DFT results

[HSE06+D3] BaSnS3 in Pnma: computed smallest direct band-gap energy E_g,dir = 1.97 eV, computed E_g (with SOC) = 1.73 eV, calculated density = 5.00 g/cm^3, formation energy with respect to competing phases = -31 meV atom⁻¹; vs measured: BaSnS3 (monoclinic): density = 4.14 g/cm³ (experimental)